m-HfO<sub>2</sub> by SCAN → ΔH<sub>f</sub> -3.78 eV/atom [experimental value: formation enthalpy = -1117.6 kJ/mol (monoclinic, 298 K, combustion calorimetry)]